r2SCAN+rVV10 run on HCl on bare TiO2 anatase (101), molecular adsorption, coverage 0.86 nm⁻² finished: net Bader charge on the adsorbate = 0.00 e, vacuum level shift on adsorption = 0.04 eV
PBEsol ΔSCF on r2SCAN+rVV10 geometries run on Al2O3(0001) (α phase, clean surface), Cl atom (bonded to Zr, and to Al of the surface; Cl-Zr 2.58 Å, Cl-surface Al 2.29 Å) of intact adsorbed ZrCl4, coverage 0.73 × 10¹⁴ cm⁻² (remark: its lab check passed, but had no case like this) finished: core-level Cl 2p3/2 binding energy (from the vacuum level of the adsorbate-free surface, calibrated to one measured line) = 205.07 eV
rev-vdW-DF2 on r2SCAN+rVV10 geometries run on hydrogenated amorphous silicon carbide (SiC:H) with 42% H (modelled as Si40C44H60), reaction Si-C + HF → Si-F + H-C of one molecule with one Si-C bond, at one 1.91 Å bond picked for a low product, with the attacked Si bonded to 1 H and 3 C, and the leaving C to 1 H and 3 Si at angles of 101°, 103° and 131° to the bond (remark: the same calculation in r2SCAN+rVV10 missed its lab check on reaction energies; the glass is a bond-switching model) finished: reaction energy (from the free gas and the empty glass, negative if favourable) = -1.90 eV
r2SCAN + T-matrix and Boltzmann transport run on periclase (magnesium monoxide), barium-for-magnesium substitution (Ba_Mg), charge state 0, 1×10²⁰ defects per cm³ (remark: this method missed its lab check) finished: mean phonon-defect scattering rate from the force-constant change alone (2 THz) = 0.72 ns⁻¹, mean phonon-defect scattering rate from the force-constant change alone (3 THz) = 4.5 ns⁻¹, mean phonon-defect scattering rate from the force-constant change alone (4 THz) = 25 ns⁻¹, mean phonon-defect scattering rate from the force-constant change alone (6 THz) = 200 ns⁻¹, mean phonon-defect scattering rate from the force-constant change alone (8 THz) = 180 ns⁻¹, mean phonon-defect scattering rate from the force-constant change alone (12 THz) = 240 ns⁻¹
transition-state theory on optB88-vdW//r2SCAN+rVV10 run on model SiOCH: methylated a-SiO2, 2.8 Si-CH3 nm⁻², 1.4 OH nm⁻², hexanethiol adsorbed, in-plane cell area 1.45 nm² (remark: not checked against measurements; one patch of a glass that a learned potential made; the slab may have a lower form) finished: Arrhenius activation energy of molecular desorption (250 °C) = 1.01 eV, log10 of the rate constant of molecular desorption in s⁻¹ (150 °C) = 5.7, log10 of the rate constant of molecular desorption in s⁻¹ (250 °C) = 8.0, log10 of the rate constant of molecular desorption in s⁻¹ (350 °C) = 9.5, log10 of the rate constant of molecular desorption in s⁻¹ (450 °C) = 10.6
scalar-relativistic r2SCAN run on an isolated pair of neutral Co and Pd atoms, lowest electronic state found, the interaction energy over the bare nuclei's repulsion (remark: not checked against measurements; r2SCAN's free Co atom has a configuration that isn't the lowest in CCSD(T)) finished: screening function (0.9 Å apart) = 0.00971, screening function (1 Å apart) = 0.00663, screening function (1.1 Å apart) = 0.00451, screening function (1.2 Å apart) = 0.00302, screening function (1.3 Å apart) = 0.00198, screening function (1.4 Å apart) = 0.00126
LAK with a full core hole on r2SCAN geometries run on low-density a-InGaZnO4 model with ρ = 5.24 g·cm⁻³, O atom (neighbours Ga at 1.84 Å (which has 4 O), In at 2.11 Å (5 O), In at 2.12 Å (4 O); 2.98 Å from the defect) at an O vacancy (charge +2; the missing O was bonded to 2 In and 2 Zn; nearest metals Zn at 2.3 Å, In at 2.5 Å, Zn at 3.1 Å, Ga at 3.3 Å and In at 3.3 Å) (remark: such values missed their lab check; a learned potential made the glass) finished: shift of the onset of the O K-edge absorption (relative to the same atom without the defect) = -0.32 eV, shift of the centroid of the O K-edge absorption (relative to the same atom without the defect) = -0.06 eV
ωB97M-V//ωB97X-D3(BJ) run on the gas-phase dissociation Zr(OMe) → Zr + OCH3 (remark: not checked against measurements; an atom's spin-orbit lowering may be too small) finished: bond dissociation energy at 0 K = 4.73 eV
ωB97M-V//ωB97X-D3(BJ) run on gaseous SeH(OEt), name: ethoxohydridoselenium finished: Se 4p share of the extra electron's orbital in the relaxed anion = 85 %, O 2p share of the extra electron's orbital in the relaxed anion = 9 %, root-mean-square radius of the extra electron's orbital in the relaxed anion = 1.7 Å
B2GP-PLYP-D3(BJ)//ωB97X-D3(BJ) run on gas-phase dissociation TiCl3(SMe) → TiCl3 + SMe (remark: not checked against measurements) finished: bond dissociation energy at 0 K = 2.95 eV
PBEsol on rescaled r2SCAN geometries run on Mo (Im-3m), free-standing 3.94 nm thick (100) film, 25 atomic layers, 300 K, current along [011] (remark: not checked against measurements) finished: ballistic conductance per width (Fermi level shifted by -0.2 eV) = 43.4 G₀/nm, ballistic conductance per width (Fermi level shifted by -0.1 eV) = 46.5 G₀/nm, ballistic conductance per width (Fermi level shifted by +0.1 eV) = 43.2 G₀/nm, ballistic conductance per width (Fermi level shifted by +0.2 eV) = 47.7 G₀/nm
PBEsol on r2SCAN geometries run on amorphous W36Si14N50 with one added Rh atom, largest-void insertion with ionic relaxation, mean of the per-site values (remark: not checked against measurements; a learned potential made the glass; the glass settled further at some sites) finished: solution energy (against bulk Rh) = 0.33 eV
ωB97M-V//ωB97X-D3(BJ) run on gas-phase abstraction Ir(MeCp)(chd) + O → Ir(cyclo[C(CH2)CHCHCHCH])(chd) + OH, chd: 1,3-cyclohexadiene (remark: this method missed its lab check on activation energies; a lower saddle may exist) finished: activation enthalpy at 298 K (from separated reactants, triplet path) = 7.2 kJ/mol
ωB97M-V/SMD//B3LYP-D4 with 12 explicit outer waters plus a DLPNO-CCSD(T) correction found without them run on complexation equilibrium [Y(HO2)2(H2O)5]⁺ + HO2⁻ ⇄ [Y(HO2)3(H2O)3] + 2 H2O in water, ligand, in any protonation state: peroxide (remark: the same calculation in ωB97M-V/SMD missed its lab check; the method's mean absolute error on like measurements is 2.3 log units) finished: log10 of the binding constant at 25 °C = 6.8
ωB97X-D3(BJ) run on the gas-phase ligand exchange WH2Cp2 + AlCl3 → WH2CpCl + AlCpCl2 finished: W-Cl distance (new bond in the first product) = 2.25 Å, W-Cl Mayer bond order (new bond in the first product) = 1.12, Hirshfeld charge on the W in the first product = 0.28 e, Al-C distance (new bond in the second product) = 2.19 Å, Al-C Mayer bond order (new bond in the second product) = 2.18, Hirshfeld charge on the Al in the second product = 0.46 e
DFT-r2SCAN run on fluorine substituting for oxygen in amorphous indium gallium oxide with In:Ga = 2:1, threefold O site in the pristine host, with Ga at 1.83 Å and In at 2.03 and 2.11 Å (remark: a learned potential made the glass; not checked against measurements; one site in one model) finished: reaction energy of filling the O vacancy (negative if favourable) (from ½F2, charge 0 when empty and +1 when filled, Fermi level at the conduction band minimum) = -4.87 eV, reaction energy of filling the O vacancy (negative if favourable) (from ½F2, charge +2 when empty and +1 when filled, Fermi level at the conduction band minimum) = -4.24 eV
DFT-r2SCAN run on amorphous WN with one added La atom, largest-void insertion with ionic relaxation, mean of the per-site values (remark: a learned potential made the glass) finished: Bader charge of La (at rest) = 1.78 e, Bader volume of La (at rest) = 17.4 Å³, magnetic moment of La (at rest) = 0.0 μB, distance from La to its nearest atom (at rest) = 2.39 Å
r2SCAN ΔSCF on r2SCAN+rVV10 geometries run on unpassivated germanium (100) in the p(2×2) tilted-dimer structure, O atom (in ClMoO2; bonded to Mo) of the adsorbed product of the step MoO2Cl2 → MoO2Cl* + Cl*, coverage 0.78 × 10¹⁴ cm⁻² (remark: not checked against measurements; the product may have lower forms; less sure, as electrons probably drifted into a level that the hole pulls down) finished: core-level O 1s binding-energy shift (relative to O bonded to Mo in gaseous MoO2Cl2) = -2.88 eV, final-state (screening) part of the O 1s shift (relative to O bonded to Mo in gaseous MoO2Cl2) = -2.58 eV
PBE0-D3(BJ)//ωB97X-D3(BJ) run on gaseous GeH3(iPr), name: isopropylgermane (remark: not checked against measurements) finished: vertical ionization energy = 9.86 eV, adiabatic ionization energy = 8.84 eV
r2SCAN on HSE06 geometries run on monoclinic hafnium(IV) oxide (P21/c, No. 14), silicon-nitrogen pair (Si_Hf–N_O), charge 0, spin 1/2, on the O site with 4 Hf at a mean 2.20 Å, about C1 symmetry, nucleus: Hf with 6 O at 2.01 to 2.30 Å and 1 N at 2.38 Å, 2.38 Å from the atom with the most spin (remark: this charge is never the stable one; the isotropic part lacks core polarization) finished: isotropic ¹⁷⁷Hf hyperfine coupling a = -5.00 MHz, axial ¹⁷⁷Hf hyperfine coupling b (A∥ = a + 2b) = 1.00 MHz
transition-state theory on rev-vdW-DF2//r2SCAN+rVV10 run on Mo native oxide, modeled as a-MoO3 with 4.1 OH/nm², reaction MoCl5 → MoCl4* + Cl*, 1.46 nm² supercell, gas pressure 10 Pa (remark: this method missed its lab check on sticking probabilities; an upper limit; from a constrained structure, not a true saddle; its electronic state is in doubt; one patch of a glass that a learned potential made; the product can fall back, so it assumes a further step that takes 1 s; with estimated vibrations) finished: log10 of the net rate per site in s⁻¹, ignoring competing reactions (150 °C) = -3.1, log10 of the net rate per site in s⁻¹, ignoring competing reactions (250 °C) = -5.1, log10 of the net rate per site in s⁻¹, ignoring competing reactions (350 °C) = -6.5, log10 of the net rate per site in s⁻¹, ignoring competing reactions (450 °C) = -7.5
PBE0-D3(BJ)/SMD//B3LYP-D4 run on aqueous cleavage of the Si-Si bond of SiH(NH2)2-SiH3 (a cluster model of silicon-rich nitride) by HF2⁻, 3 additional explicit H₂O, etchant at 1 mol L⁻¹, associative reaction path (remark: this method missed its lab check) finished: Gibbs energy of the reactant complex relative to the separated reactants (25 °C) = 27.5 kJ/mol, Gibbs energy of the first intermediate relative to the separated reactants (adduct, 25 °C) = -28.6 kJ/mol, Gibbs energy of the second transition state relative to the separated reactants (Si-F forms, 25 °C) = 36.6 kJ/mol, Gibbs energy of the second intermediate relative to the separated reactants (adduct, 25 °C) = 0.5 kJ/mol, Gibbs energy of the third transition state relative to the separated reactants (Si-Si breaks, 25 °C) = 28.4 kJ/mol, Gibbs energy of the third intermediate relative to the separated reactants (with the bond broken and a new group on the center, 25 °C) = -18.6 kJ/mol
optB88-vdW//rev-vdW-DF2 run on adlayer of NiCp on Ni-terminated δ-Ni2Si(100) (axes b < a < c), slab cell with a surface area of 1.57 nm² (remark: not checked against measurements; lies above a mixture of thinner and denser layers in rev-vdW-DF2) finished: mean formation energy per adsorbate (1.9 per nm², against Ni(s), CH4(g) and H2(g)) = 4.53 eV, mean formation energy per adsorbate (5.1 per nm², against Ni(s), CH4(g) and H2(g)) = 5.61 eV
scalar-relativistic r2SCAN run on isolated As⁰–Pb⁰ atom pair, lowest-energy state found, separate α and β spatial orbitals finished: expectation value of S² (1.4 Å apart) = 0.76, expectation value of S² (1.5 Å apart) = 0.76, expectation value of S² (1.6 Å apart) = 0.76, expectation value of S² (1.8 Å apart) = 0.76, expectation value of S² (2 Å apart) = 0.76, expectation value of S² (2.2 Å apart) = 0.76
HSE06 + Boltzmann transport with a constant mean free path run on KCu4Sb2 (R-3m, No. 166), r2SCAN lattice parameters and atomic positions (remark: the same calculation in r2SCAN missed its lab check; the mean Hall coefficient's sign depends on the scattering that is assumed; so anisotropic that a polycrystal's value can lie far from the mean; numerically unsure, as it hardly conducts in one direction) finished: ordinary weak-field Hall coefficient at 295 K (negative if electron-like) (field along a) = 16.1 ×10⁻¹⁰ m³/C, ordinary weak-field Hall coefficient at 295 K (negative if electron-like) (field along c) = 6.47 ×10⁻¹⁰ m³/C, ordinary weak-field Hall coefficient at 295 K (negative if electron-like) (averaged over directions) = 12.9 ×10⁻¹⁰ m³/C
r2SCAN ΔSCF on r2SCAN+rVV10 geometries run on bare TiN(100), C atom (bonded to 2 H and 2 C; one of 2 alike) of intact adsorbed trimethyl(pyrrolidino)silane, coverage 0.86 per nm² (remark: its lab check passed, but had no case like this; the hole is probably overscreened in this small cell) finished: core-level C 1s binding energy (from the Fermi level, calibrated to one measured line) = 286.54 eV
DFT-HSE06 run on monoclinic (P21/c) ZrO2 with Y on 6.25% of the cation sites and compensating vacancies on 1.56% of the O sites, with the dopants filling adjacent cation planes in turn, normal to the polar phase's b axis, stress-free, Zr30Y2O63 cell (remark: not checked against measurements) finished: theoretical band gap (counting any defect levels) = 5.16 eV
ωB97M-V without VV10//ωB97X-D3(BJ) run on gaseous PtCl3, name: platinum trichloride (remark: not checked against measurements) finished: mean static electronic polarizability = 13.5 Å³
r2SCAN+rVV10 run on an adatom of Au on free-standing monolayer SnSe (puckered) (remark: such values missed their lab check) finished: transition level above valence band (+1/-1) = 0.80 eV, transition level below conduction band (+1/-1) = 0.59 eV, transition level relative to the vacuum level (+1/-1) = -3.85 eV
DFT-HSE06 run on interstitial H in amorphous In-Ga-Zn oxide (In:Ga:Zn = 5:1:3), mean over samples (remark: a learned potential made the glass; not checked against measurements; the RPA puts such levels lower in energy) finished: transition level below conduction band (+1/-1, between each charge's most stable site, counting only the hydride at -1) = -1.18 eV
harmonic transition-state theory on r2SCAN+rVV10//rev-vdW-DF2 run on the reaction CH2CHCHCH2* → CH2CHCHCH* + H* on Ru(10-15) (remark: the same calculation in rev-vdW-DF2 missed its lab check on barriers) finished: log10 of the forward rate constant in s⁻¹ (200 °C) = 3.7, log10 of the forward rate constant in s⁻¹ (300 °C) = 5.3, log10 of the forward rate constant in s⁻¹ (400 °C) = 6.4, log10 of the backward rate constant in s⁻¹ (300 °C, per site at unit coverages) = 5.4, log10 of the reaction probability per collision from the gas (300 °C) = 0.0
HSE06 on r2SCAN+rVV10 geometries run on a free-standing (101) film of 3 cation layers cut from tetragonal (P42/nmc) ZrO2, indexed on a 3.6 × 3.6 × 5.2 Å cell, with 4 H2O taken up on each face per 45 Å² cell (remark: this method missed its lab check; sensitive to the arrangement of H; the k-mesh can miss a band edge) finished: ionisation energy (from the bulk band edge, mean of both faces) = 6.62 eV